DFT results

compound; symmetry; functional; remark; formation energy [eV/atom]
WS3; P-421m; DFT-LDA; doubtful: it includes the strain energy of another functional's geometry; -0.22
Sn3GeO8; Immm; r2SCAN meta-GGA; doubtful: it includes the strain energy of another functional's geometry; -1.89
Y3Sc2BN6; P3m1; r2SCAN meta-GGA; -; -1.36
ZrGa12; Fm-3m; RPBE; doubtful: it includes the strain energy of another functional's geometry; 0.29